Computed values

r2SCAN+D3(BJ)-ATM gives an iridium dopant on a gallium site in InGaZnO4 (indium gallium zinc oxide) in #160 (1 out of 4) a substitution energy of 6.1 eV.

DFT-LDA gives a (101) film of Pd2AgCu3 (about 8 Å thick ({310} on the underlying cubic axes), with Li for the outermost Cu) a workfunction of 3.8 eV.

DFT (PBEsol) predicts that a neutral oxygen vacancy (site 2 of 3) in SnMn4O8 in #12 (calculated in a cell of 26 atoms) (remark: not the ground state; doubtful: the moment doesn't fit the electron count, so bands are partly filled on this k-mesh) has a net spin magnetization integrated over the cell of 33.89 μ_B and a largest single-site spin moment (m_max) of 4.122 μ_B.

vdW-DF3-opt2 predicts that a neutral native arsenic interstitial in ZrHf3Sb2As2 in #156 (32-atom simulation cell, with respect to the elemental phases) (remark: doubtful: it includes the strain energy of another functional's geometry) has a defect formation energy of 2.8 eV.

r2SCAN meta-GGA predicts that the (1 1 0) face of Ru3TiP2 in #26 (slab thickness = 9.8 Å) has a surface energy of 2.3 J m⁻².

r2SCAN meta-GGA predicts that a neutral molybdenum vacancy (next to 4 Al, 9 Mo and 1 Ti) in Al2Mo5Ti in #166 (calculated in a cell of 32 atoms) has a density of states within about 0.4 eV of the Fermi energy of 0.775 states/eV per atom.

HSEsol predicts that a neutral native iridium interstitial in Ga4Pd3IrCa2 in #115 (calculated in a cell of 30 atoms) has a density of states within about 0.4 eV of the Fermi energy of 0.318 states/eV per atom.

HSEsol predicts that Zr2Ni2Sn in P42/mnm has a calculated bandgap energy of 0.0 eV.

r2SCAN meta-GGA gives ZnCu3Ca2 in #69 a density of states within about 0.4 eV of the Fermi energy of 0.433 states/eV per atom.

r2SCAN meta-GGA gives a cadmium dopant on a thallium site (site 2 of 2) in SnTl2SrCl6 in #146 (1 out of 8) a calculated largest E_g near the Fermi energy of 1.983 eV and a calculated energy gap between occupied and unoccupied states of 0.711 eV.

HSE06 hybrid DFT predicts that In4Ti2Ca in #139 has a stiffness matrix element C33 of 130.2 GPa, a stiffness matrix element C44 of 41.62 GPa, an ω_max(Γ) of the simulation cell of 204.6 cm^-1, a Hill-averaged Poisson ratio of 0.263, an isotropic aggregate V_P of 4.543 km s⁻¹ and an aggregate shear-wave velocity V_S of 2.577 km s⁻¹.

r2SCAN+SOC gives In3NPSb in Cm a density of states within about 0.4 eV of the Fermi energy of 0.120 states/eV per atom.